{"formula": "SrCaCo4Ga3B", "sg": "C2", "xc": "MACE-MPA-0 (machine-learned potential)", "Debye temperature (elastic) [K]": 278.6}
{"formula": "Zn2ZrGe2", "sg": "#63", "xc": "DFT-PBEsol", "Debye temperature (elastic) [K]": 352.6}
{"formula": "PtSbSe", "sg": "#156", "xc": "DFT-PBEsol", "Debye temperature (elastic) [K]": 153.4}
{"formula": "Cs2NiCl5", "sg": "#107", "xc": "DFT-PBEsol", "Debye temperature (elastic) [K]": 140.7}